DFT results

Task: estimate the r²SCAN+rVV10 result for a single Rh adatom on Rh(111) at an N coverage of 0.25 ML (remark: this method missed its lab check on metal adatoms; the slab's magnetism may be an artefact; the added element's arrangement is assumed).
Answer: E_ads (vs. isolated atom, negative = bound) -5.398 eV

Q: What does RPBE give for a single W adatom on N-covered Ru(0001) (θ_N = 0.25 ML) (remark: the same calculation in r2SCAN+rVV10 missed its lab check on metal adatoms; the added element's arrangement is assumed)?
A: The E_ads (vs. isolated atom, negative = bound) is -5.687 eV.

Task: estimate the r²SCAN+rVV10 result for a single Mo adatom on In-substituted Al(111) (In in 1/4 of the top layer) (remark: this method missed its lab check on metal adatoms; the adatom is metastable, as it's lower once it enters or rearranges the surface; functionals disagree on its spin; the added element's arrangement is assumed).
Answer: E_ads (vs. isolated atom, negative = bound) -3.509 eV

Task: estimate the r²SCAN+rVV10 result for a single Cl adatom on bare RuAl(110) (remark: not checked against measurements; the program warned about an electronic state; the slab's magnetism may be an artefact).
Answer: E_ads (vs. isolated atom, negative = bound) -3.801 eV

Q: What does r²SCAN+rVV10 give for an O adatom on Pd(100) (remark: not checked against measurements; the slab's magnetism may be an artefact)?
A: The E_ads (vs. isolated atom, negative = bound) is -4.193 eV.

Q: What does RPBE give for a single Co adatom on one pseudomorphic layer of Ru grown on Mo(110) (remark: the same calculation in r2SCAN+rVV10 missed its lab check on metal adatoms; the adatom is partly embedded, or the surface buckles under it; probably depends on the cell's size; the added element's arrangement is assumed)?
A: The E_ads (vs. isolated atom, negative = bound) is -3.565 eV.

Task: estimate the r²SCAN+rVV10 result for an In adatom on Cu(100) (remark: this method missed its lab check on metal adatoms).
Answer: E_ads (vs. isolated atom, negative = bound) -3.124 eV